Simulation summary

Calculations on the first transition state in the aqueous cleavage of the In-O bond of In(OH)2(H2O)-OZn(OH)(H2O)2 (a cluster model of an oxide of In, Ga, Zn or Sn, such as IGZO or ITO) by H3PO4 (3 further explicit waters, etchant at 1 mol/L, a path on which the metal first binds the new group; at this point: In-O forms) with B3LYP-D4/C-PCM yield a ∠(forming bond, bond to LG) of 80 deg.